Calculated properties

Crystal, Space group, Functional, Remark, "E_mix (ref. Li2O and Ag2O, both Fm-3m) [meV per atom]"
LiAg3O2, #224, MS-PBEl, doubtful: the cell and its end members may not have kept one structure, 120.4